First-principles data

Within r2SCAN+rVV10, a shorted capacitor of polar (Pca21) ZrO2 (111) between Mo-ended MoN(0001) electrodes (6 cation planes thick, NiAs-type MoN strained to fit the film, abrupt single-domain model, polarization counted from cubic fluorite) (remark: not checked against measurements) is found to have an algebraically smaller principal strain of the electrode made commensurate with the film (compression negative) of -5.0 % and a maximum principal strain of the electrode matched to the film (tensile positive) of -2.5 %. a wurtzite Al₀.₆₇Sc₀.₃₃N(0001) film sandwiched between two Pt(111) electrodes under short-circuit boundary conditions (8 cation planes thick, ordered alloy with zigzag chains of the rarer cation, at -1% biaxial strain, fcc Pt strained to fit the film, abrupt single-domain model) was studied in r2SCAN+rVV10 (remark: not checked against measurements), where its algebraically smaller principal strain of the electrode made commensurate with the film (compression negative) equals 0.3 % and its maximum principal strain of the electrode matched to the film (tensile positive) equals 0.8 %. a wurtzite-type AlN(0001) capacitor with O-terminated RuO₂(101) electrodes at zero bias (8 cation planes thick, rutile RuO2 strained to fit the film, single domain) was studied in r2SCAN+rVV10 (remark: not checked against measurements), where its algebraically smaller principal strain of the electrode made commensurate with the film (compression negative) equals -1.5 % and its maximum principal strain of the electrode matched to the film (tensile positive) equals 4.0 %. Within r2SCAN+rVV10, ferroelectric orthorhombic (Pca2_1) Hf₀.₅Zr₀.₅O₂(001) sandwiched between short-circuited Ta(001) electrodes (8 cation planes thick, ordered alloy, bcc Ta strained to fit the film, abrupt single-domain model, polarization counted from cubic fluorite) (remark: not checked against measurements) is found to have an algebraically smaller principal strain of the electrode made commensurate with the film (compression negative) of -3.3 % and a maximum principal strain of the electrode matched to the film (tensile positive) of 0.7 %. a shorted capacitor of wurtzite AlN (0001) between Si-ended NiSi2(111) electrodes (8 cation planes thick, fluorite-type NiSi2 strained to fit the film, abrupt single-domain model) was studied in r2SCAN+rVV10 (remark: not checked against measurements), where its algebraically smaller principal strain of the electrode made commensurate with the film (compression negative) equals -5.8 % and its maximum principal strain of the electrode matched to the film (tensile positive) equals -5.8 %. Within r2SCAN+rVV10, tetragonal (P4mm) PbTiO₃(001) sandwiched between SrO-terminated SrIrO₃(001) electrodes under short-circuit conditions (17 cation planes thick, ending in TiO2, cubic perovskite SrIrO3 strained to fit the film, abrupt single-domain model) (remark: not checked against measurements) is found to have an algebraically smaller principal strain of the electrode made commensurate with the film (compression negative) of -2.1 % and a maximum principal strain of the electrode matched to the film (tensile positive) of -2.1 %. an MFM capacitor at 0 V (ferroelectric: tetragonal P4mm BaTiO₃ (001), both electrodes: Fe (001)) (17 cation planes thick, ending in TiO2, bcc Fe strained to fit the film, abrupt single-domain model) was studied in r2SCAN+rVV10 (remark: not checked against measurements), where its algebraically smaller principal strain of the electrode made commensurate with the film (compression negative) equals -1.9 % and its maximum principal strain of the electrode matched to the film (tensile positive) equals -1.9 %. an MFM capacitor at 0 V (ferroelectric: tetragonal P4mm PbTiO₃ (001), both electrodes: Pt (001)) (21 cation planes thick, ending in PbO, fcc Pt strained to fit the film, abrupt single-domain model) was studied in r2SCAN+rVV10 (remark: not checked against measurements), where its algebraically smaller principal strain of the electrode made commensurate with the film (compression negative) equals -1.4 % and its maximum principal strain of the electrode matched to the film (tensile positive) equals -1.4 %. a metal-ferroelectric-metal stack of (001)-oriented Pca2_1 ZrO₂ and Co-terminated CoSi₂(001) at zero bias (8 cation planes thick, fluorite-type CoSi2 strained to fit the film, abrupt single-domain model, polarization counted from cubic fluorite) was studied in r2SCAN+rVV10 (remark: not checked against measurements), where its algebraically smaller principal strain of the electrode made commensurate with the film (compression negative) equals -4.7 % and its maximum principal strain of the electrode matched to the film (tensile positive) equals -0.7 %. Within r2SCAN+rVV10, an MFM capacitor at 0 V (ferroelectric: tetragonal P4mm KNbO₃ (001), both electrodes: Ag (001)) (17 cation planes thick, ending in NbO2, fcc Ag strained to fit the film, abrupt single-domain model) (remark: not checked against measurements) is found to have an algebraically smaller principal strain of the electrode made commensurate with the film (compression negative) of -2.8 % and a maximum principal strain of the electrode matched to the film (tensile positive) of -2.8 %. Within r2SCAN+rVV10, a short-circuited SrVO₃(001)/HfO₂(001)/SrVO₃(001) capacitor with a polar Pca2_1 film and VO₂-terminated electrodes (8 cation planes thick, cubic perovskite SrVO3 strained to fit the film, abrupt single-domain model, polarization counted from cubic fluorite) (remark: not checked against measurements) is found to have an algebraically smaller principal strain of the electrode made commensurate with the film (compression negative) of -7.2 % and a maximum principal strain of the electrode matched to the film (tensile positive) of -3.3 %. Within r2SCAN+rVV10, a shorted capacitor of wurtzite Al0.67Sc0.33N (0001) between N-ended TaN(111) electrodes (8 cation planes thick, ordered alloy with zigzag chains of the rarer cation, rock-salt TaN strained to fit the film, abrupt single-domain model) (remark: not checked against measurements) is found to have an algebraically smaller principal strain of the electrode made commensurate with the film (compression negative) of 4.9 % and a maximum principal strain of the electrode matched to the film (tensile positive) of 5.4 %. Within r2SCAN+rVV10, a wurtzite-type AlN(0001) capacitor with Co-terminated CoSi₂(001) electrodes at zero bias (8 cation planes thick, fluorite-type CoSi2 strained to fit the film, abrupt single-domain model) (remark: not checked against measurements) is found to have an algebraically smaller principal strain of the electrode made commensurate with the film (compression negative) of -2.6 % and a maximum principal strain of the electrode matched to the film (tensile positive) of 1.2 %. Within r2SCAN+rVV10, a zero-bias (short-circuit) capacitor with W(110) contacts on both faces of a P42/nmc ZrO₂(100) layer (8 cation planes thick, clamped to the polar phase's lattice, pseudocubic indices, fourfold axis in the plane along the polar phase's long axis, bcc W strained to fit the film, abrupt single-domain model) (remark: not checked against measurements) is found to have an algebraically smaller principal strain of the electrode made commensurate with the film (compression negative) of 0.8 % and a maximum principal strain of the electrode matched to the film (tensile positive) of 2.6 %. tetragonal (P4mm) PbZr₀.₅Ti₀.₅O₃(001) sandwiched between MoO₂-terminated SrMoO₃(001) electrodes under short-circuit conditions (17 cation planes thick, ending in PbO, ordered alloy, cubic perovskite SrMoO3 strained to fit the film, abrupt single-domain model) was studied in r2SCAN+rVV10 (remark: not checked against measurements), where its algebraically smaller principal strain of the electrode made commensurate with the film (compression negative) equals 0.2 % and its maximum principal strain of the electrode matched to the film (tensile positive) equals 0.2 %. Within r2SCAN+rVV10, an MFM capacitor at 0 V (ferroelectric: tetragonal P4mm PbZr₀.₅Ti₀.₅O₃ (001), both electrodes: Ag (001)) (17 cation planes thick, ending in PbO, ordered alloy, fcc Ag strained to fit the film, single domain) (remark: not checked against measurements) is found to have an algebraically smaller principal strain of the electrode made commensurate with the film (compression negative) of -2.4 % and a maximum principal strain of the electrode matched to the film (tensile positive) of -2.4 %. a wurtzite-type Al₀.₇₅Y₀.₂₅N(0001) capacitor with Ta-terminated TaN(111) electrodes at zero bias (8 cation planes thick, ordered alloy with zigzag chains of the rarer cation, rock-salt TaN strained to fit the film, abrupt single-domain model) was studied in r2SCAN+rVV10 (remark: not checked against measurements), where its algebraically smaller principal strain of the electrode made commensurate with the film (compression negative) equals 3.7 % and its maximum principal strain of the electrode matched to the film (tensile positive) equals 7.8 %. a shorted capacitor of polar (Pca21) ZrO2 (001) between Si-ended NiSi2(001) electrodes (8 cation planes thick, fluorite-type NiSi2 strained to fit the film, abrupt single-domain model, polarization counted from cubic fluorite) was studied in r2SCAN+rVV10 (remark: not checked against measurements), where its algebraically smaller principal strain of the electrode made commensurate with the film (compression negative) equals -5.8 % and its maximum principal strain of the electrode matched to the film (tensile positive) equals -1.9 %. Within r2SCAN+rVV10, a shorted capacitor of tetragonal (P4mm) PbTiO3 (001) between Ru-ended RuAl(001) electrodes (17 cation planes thick, ending in TiO2, CsCl-type RuAl strained to fit the film, abrupt single-domain model) (remark: not checked against measurements) is found to have an algebraically smaller principal strain of the electrode made commensurate with the film (compression negative) of -8.0 % and a maximum principal strain of the electrode matched to the film (tensile positive) of -8.0 %. an MFM capacitor at 0 V (ferroelectric: tetragonal P4mm PbTiO₃ (001), both electrodes: Cr (001)) (17 cation planes thick, ending in PbO, bcc Cr strained to fit the film, abrupt single-domain model) was studied in r2SCAN+rVV10 (remark: not checked against measurements), where its algebraically smaller principal strain of the electrode made commensurate with the film (compression negative) equals -2.8 % and its maximum principal strain of the electrode matched to the film (tensile positive) equals -2.8 %. a short-circuited metal-ferroelectric-metal capacitor with (001)-oriented Pca21 Hf₀.₅Zr₀.₅O₂ and TiN(110) electrodes (8 cation planes thick, ordered alloy, rock-salt TiN strained to fit the film, abrupt single-domain model, polarization counted from cubic fluorite) was studied in r2SCAN+rVV10 (remark: not checked against measurements), where its algebraically smaller principal strain of the electrode made commensurate with the film (compression negative) equals 1.4 % and its maximum principal strain of the electrode matched to the film (tensile positive) equals 3.3 %. Within r2SCAN+rVV10, a wurtzite Al₀.₇₅Sc₀.₂₅N(0001) film sandwiched between two Ni(111) electrodes under short-circuit boundary conditions (8 cation planes thick, ordered alloy with zigzag chains of the rarer cation, fcc Ni strained to fit the film, abrupt single-domain model) (remark: not checked against measurements) is found to have an algebraically smaller principal strain of the electrode made commensurate with the film (compression negative) of -1.1 % and a maximum principal strain of the electrode matched to the film (tensile positive) of -0.5 %. a wurtzite-type GaN(0001) capacitor with Ti-terminated TiC(111) electrodes at zero bias (8 cation planes thick, rock-salt TiC strained to fit the film, abrupt single-domain model) was studied in r2SCAN+rVV10 (remark: not checked against measurements), where its algebraically smaller principal strain of the electrode made commensurate with the film (compression negative) equals 4.2 % and its maximum principal strain of the electrode matched to the film (tensile positive) equals 4.2 %. an MFM capacitor at 0 V (ferroelectric: tetragonal P4mm PbTiO₃ (001), both electrodes: V (001)) (17 cation planes thick, ending in TiO2, bcc V strained to fit the film, abrupt single-domain model) was studied in r2SCAN+rVV10 (remark: not checked against measurements), where its algebraically smaller principal strain of the electrode made commensurate with the film (compression negative) equals -7.9 % and its maximum principal strain of the electrode matched to the film (tensile positive) equals -7.9 %.